Within MACE-MPA-0 (machine-learned potential), WC-type VC is found to have a c44 of 76.18 GPa, a VRH Poisson's ratio of 0.332, an isotropic aggregate VP of 9.111 km s⁻¹, a shear sound speed (polycrystalline) of 4.573 km s⁻¹ and a ΘD (elastic) of 722.5 K. Measurements on VC (Fm-3m) find a Poisson's ratio of 0.22 (298 K).
Within MACE-MPA-0 (machine-learned potential), LaFeIrSn2 (I-4m2) (remark: not the ground state) is found to have a softest optical mode frequency at q = 0 (negative if unstable) of -35.12 cm-1.
Ba3Co2O6 (I4/mmm) was studied in PBEsol, where its magnetic moment per atom equals 0.58 Bohr magnetons per atom.
PbMg2Zn2SeTe4 (Cm) was studied in HSE06, where its calculated electronic band gap equals 1.90 eV.
CoAg3 (Pm-3m) was studied in AM05, where its maximum site-projected spin moment equals 1.555 Bohr magnetons, its VRH Poisson's ratio equals 0.362, its isotropic aggregate VP equals 4.165 km s⁻¹, its shear sound speed (polycrystalline) equals 1.937 km s⁻¹ and its ΘD (elastic) equals 262.1 K.
YCoIn5 (P4/mmm) (+0.8% axial strain in the [001] direction) was studied in PBEsol, where its reflectance at 589 nm equals 64.81 %, its 589 nm refractive index equals 3.914, its k (589 nm) equals 4.511, its 193 nm refractive index equals 0.764 and its k (193 nm) equals 2.276.
La8Sb3As2S3 (C2/m) was studied in r²SCAN, where its electronic DOS in a window of about ±0.4 eV centered on the Fermi energy equals 0.373 states/eV per atom.
Within GFN1-xTB (tight binding), Sn5Si3 (P-4m2) is found to have a volume per atom of 28.8 Å^3/atom.
Bi4Sb3Se (Pm) was studied in LDA, where its ΔHf equals -0.01 eV per atom.
Within r²SCAN, Ti8NiCd3 (P4/mmm) is found to have an electronic DOS in a window of about ±0.4 eV centered on the Fermi energy of 0.745 states/eV per atom.
RuCoNi2Si8 (R-3m) (at 6 GPa) was studied in GFN1-xTB (tight binding), where its volume per atom equals 14.2 Å^3/atom.
PdTiNi2Ge2 (P-6m2) was studied in PET-OMat-S (machine-learned potential), where its ΔHf equals -0.25 eV per atom.